baddeleyite-type HfO2, nitrogen replacing oxygen, O site in a shell of 3 Hf, mean radius 2.08 Å, charge states +6 and +5 with net moments of 1 μB and 0 μB respectively, the +5 state being metastable; HSE06 (remark: it has rearranged away from the named sites; an unsure charge correction; other motions may carry the capture; from an extrapolated curve; such barriers missed their lab check, and real ones can be far lower); Marcus electron-capture barrier, q = +6 1.78 eV
alpha-Al2O3, palladium replacing aluminum, charge +1, atom: O with 3 Al at 1.86 to 1.98 Å and 1 Pd at 1.98 Å, 2.0 Å from the defect; r²SCAN ΔSCF (remark: such values missed their lab check); E_B(O 1s) − E_B(O 1s, perfect crystal) 0.45 eV; initial-state O 1s binding-energy shift with respect to the pristine crystal 1.25 eV; final-state term of the O 1s CLS (referenced to the defect-free bulk) -0.80 eV
pristine copper (111) substrate, B atom (bonded to 2 Cl, and to 2 Cu of the surface) of intact adsorbed BCl2, θ = 1.14 nm⁻²; r²SCAN ΔSCF on r²SCAN+rVV10 geometries (remark: not checked against measurements); XPS chemical shift of B 1s vs. B bonded to 3 Cl in BCl3(g) (adsorbate-free surface work function added) -4.96 eV; initial-state B 1s CLS vs B bonded to 3 Cl in BCl3(g), after adding Φ of the adsorbate-free surface -0.94 eV; relaxation contribution to the B 1s chemical shift relative to B bonded to 3 Cl in the free BCl3 molecule, after addition of the adsorbate-free substrate's work function -4.02 eV
wurtzite AlN, carbon replacing aluminum, charge 0, spin 1/2, about Cs symmetry, nucleus: Al with 4 N at 1.85 to 1.99 Å, 3.06 Å from the atom with the most spin, mean of 2 alike; r²SCAN on HSE06 geometries (remark: the isotropic part lacks core polarization); a_iso(²⁷Al) 15.7 MHz; axial hyperfine coupling constant b of ²⁷Al with A∥ = a + 2b 1.46 MHz
B2 GaRu (Pm-3m, No. 221); PBEsol + Boltzmann transport (remark: the same calculation in r2SCAN missed its lab check); intrinsic (phonon-limited) resistivity ρ at 295 K 10.8 μΩ·cm; intrinsic (phonon-limited) resistivity ρ at 373 K 13.8 μΩ·cm; intrinsic (phonon-limited) resistivity ρ at 673 K 24.9 μΩ·cm
the reaction CH3N(CH3)CH2CN(CH3)CH3* → CH3N(CH3)CCH2* + N(CH3)2* on Al/Ni-terminated NiAl(110); harmonic transition-state theory on RPBE//rev-vdW-DF2; log10 k_fwd (s⁻¹) at 200 °C 9.2; log10 k_fwd (s⁻¹) at 300 °C 10.1; log10 k_fwd (s⁻¹) at 400 °C 10.8; lg(k_rev/s⁻¹) at 300 °C, site-normalised, unit coverages 7.2
the reaction CCHC(C)O* + O* → CCC(C)O* + OH* on Mo(321); harmonic transition-state theory on optB88-vdW//rev-vdW-DF2 (remark: the same calculation in rev-vdW-DF2 missed its lab check on barriers); log10(k_f/s⁻¹) at 200 °C, per site at unit coverages -5.7; log10(k_f/s⁻¹) at 300 °C, per site at unit coverages -2.3; log10(k_f/s⁻¹) at 400 °C, per site at unit coverages 0.0; lg(k_rev/s⁻¹) at 300 °C, site-normalised, unit coverages 4.3
hydroxylated tetragonal SrTiO3(001), SrO-ended, with 3.3 OH that bridge two Sr and 3.3 lattice OH per nm²; r²SCAN ΔSCF on r²SCAN+rVV10 geometries (remark: its lab check passed, but had no case like this; the real surface's full reconstruction is left out; the surface is metastable, as it has a lower form); O 1s binding energy (interior line, about 5 Å deep, referenced to the vacuum level, calibrated to one measured line) 532.48 eV
O vacancy near the interface of SiO2 on Si0.75Ge0.25(001) strained to Si, 0.9 Å into the Si0.75Ge0.25 from interface 1, total charge 0, reaction: Si-Si + H2O → Si-OH + H-Si; RPBE (remark: one path at one site in one model; not checked against measurements); IS energy referenced to the separated reactants, neutral site and gas-phase H2O 0.42 eV; ΔE_TS vs. neutral site + H2O(g) 1.50 eV; E_FS relative to neutral site + H2O(g) 0.08 eV
vapor-phase conversion of MoOCl3 and BH3 into MoH(O)Cl2 and BH2Cl by exchange of ligands; transition-state theory with Eckart tunneling on PW6B95-D3(BJ)//ωB97X-D3(BJ) (remark: not checked against measurements; in ωB97M-V at 300 °C it's limited by collisions, so only an upper bound; overstated, as the saddle lies below the reactants); log₁₀[k_∞(100 °C)/(cm³ molec⁻¹ s⁻¹)] -9.2; log₁₀[k_∞(200 °C)/(cm³ molec⁻¹ s⁻¹)] -9.2; log₁₀[k_∞(300 °C)/(cm³ molec⁻¹ s⁻¹)] -9.2; log₁₀[k_∞(400 °C)/(cm³ molec⁻¹ s⁻¹)] -9.4
GaInZnO4 (R3m, No. 160), hafnium replacing zinc, ordered model, q = +2; GGA-PBEsol (remark: its small supercell probably lowers the symmetry); shortest Hf–O distance around Hf (×3) 1.98 Å; Hf–O stretching force constant for the 3 nearest O neighbors 15.6 eV/Å²; separation between hafnium and its 4th closest neighboring oxygen atom 1.98 Å; bond-stretching force constant k between Hf and its 4th closest O atom 13.6 eV/Å²; separation between hafnium and its 5th closest neighboring oxygen atom 2.30 Å; bond-stretching force constant k between Hf and its 5th closest O atom 1.1 eV/Å²
V_O near the a-HfO2/a-InGaZn4O7 interface, 0.8 Å into the amorphous HfO2 from interface 2, total charge +2, reaction: H in the O vacancy + H on a nearby anion → the vacancy + H2; HISS (remark: one path at one site in one model; the reactants have a lower arrangement; the products have a lower arrangement; not checked against measurements); reaction energy ΔE_r (E_FS − E_IS) 0.14 eV